crystal; space group; theory; result
Ca2LaAu; Cmcm; DFT (r2SCAN); "magnetization 0.019 T; spin polarization at E_F -18 %"
Y3S2; R-3m; DFT (r2SCAN); "magnetization 0.11 T; spin polarization at E_F -10 %"
Ba6SnO2; C2/m; r2SCAN+rVV10; "magnetization 0.053 T; spin polarization at E_F 1 %"
EuPdTeO6; P312; DFT (r2SCAN); "magnetization 0.67 T; spin polarization at E_F 100 %"
AgPu2F8; C2/m; DFT (r2SCAN); "magnetization 0.66 T; spin polarization at E_F 100 %"
RbCuPuCl5; C2/c; r2SCAN+U; magnetization 0.24 T
Ni2PtGa; P4/mmm; DFT (r2SCAN); "magnetization 0.22 T; spin polarization at E_F -55 %"
InPuCl4; C2/c; r2SCAN+U; magnetization 0.30 T
CsAgRu2O8; R-3; DFT (r2SCAN); "magnetization 0.11 T; spin polarization at E_F 100 %"
VRhPt2; Amm2; DFT (r2SCAN); "magnetization 0.041 T; spin polarization at E_F 48 %"
Rb4NaHg3F12; Im-3m; DFT (r2SCAN); "magnetization 0.032 T; spin polarization at E_F -88 %"
MoCr5; Cmmm; DFT (r2SCAN); "magnetization 0.016 T; spin polarization at E_F -1 %"
CrTa2SeS5; Cm; r2SCAN+rVV10; "magnetization 0.13 T; spin polarization at E_F -100 %"
C14H18CoN12O8; P-1; r2SCAN+rVV10; magnetization 0.067 T
Ac2MnInO6; C2/m; r2SCAN+U; magnetization 0.34 T
Ce2ONS; P3m1; DFT (r2SCAN); "magnetization 0.13 T; spin polarization at E_F 100 %"
K3Sc3USe8; R-3m; r2SCAN+rVV10; magnetization 0.056 T
CaPu2Br6; C2/m; r2SCAN+rVV10; magnetization 0.49 T
Sc12MgAl3; P4/mmm; DFT (r2SCAN); "magnetization 0.22 T; spin polarization at E_F 53 %"
Y2MnRu3; R-3m; DFT (r2SCAN); "magnetization 0.26 T; spin polarization at E_F -25 %"
Y16Mg3Ni4Al; R3m; DFT (r2SCAN); "magnetization 0.026 T; spin polarization at E_F -11 %"
MoCo5; P-62m; DFT (r2SCAN); "magnetization 1.14 T; spin polarization at E_F -44 %"
Mn2Pt9Ga; P4/mmm; DFT (r2SCAN); "magnetization 0.60 T; spin polarization at E_F 20 %"
LiCrV(P2O7)2; P1; r2SCAN+U; magnetization 0.19 T